{"compound": "Hf₄NiAl", "space_group": "P4/mcc, #124", "system": "(101) slab, 4.1 Å film", "method": "r2SCAN", "WF [eV]": 3.76}
{"compound": "BaIn₃Bi", "system": "(100)-oriented film, about 7 Å thick, with Al for the outermost In", "method": "PBEsol", "WF [eV]": 3.45}
{"compound": "In₂PSb", "space_group": "P-3m1, #164", "system": "(10-10) slab, 3.4 Å film", "method": "PBEsol+D3(BJ)", "WF [eV]": 4.51}
{"compound": "InGeTe3", "system": "P substituting for Te in a sheet, 4.17% P", "method": "PBEsol", "WF [eV]": 5.25}
{"compound": "MgHfZn", "system": "(100) film, about 8 Å thick, with Cd for the outermost Mg", "method": "WC", "WF [eV]": 3.18}
{"compound": "Ti2IrGe2", "space_group": "P4/mnc", "system": "(100) surface, 6.4 Å film", "method": "HSE03", "WF [eV]": 3.95}
{"compound": "MgGa₂", "space_group": "P6₃/mmc, #194", "system": "(0001) slab, 6.8 Å film", "method": "mBEEF", "remark": "doubtful: the cells may differ in a second way, such as a distortion that only some of them made, so their differences needn't come from the stated change", "WF [eV]": 3.94}
{"compound": "Mn₃Al₂B₂", "space_group": "Cmmm, #65", "system": "(100) slab, 4.3 Å film", "method": "HSE06", "remark": "doubtful", "WF [eV]": 4.23}
{"compound": "Cu2InSe2S", "space_group": "Cc", "system": "(010) surface, 11.7 Å film", "method": "HSE12s", "WF [eV]": 6.13}
{"compound": "CaLa₃Pt₂", "space_group": "Pmc2₁, #26", "system": "(110) slab, 8.6 Å film", "method": "HSE06", "WF [eV]": 2.58}
{"compound": "Sr₂P", "space_group": "Fd-3m, #227", "system": "(110) slab, 11.0 Å film", "method": "PBEsol", "WF [eV]": 2.72}
{"compound": "NaIrS₂", "space_group": "P-3m1, #164", "system": "(11-20) slab, 3.6 Å film", "method": "r2SCAN", "remark": "doubtful", "WF [eV]": 4.69}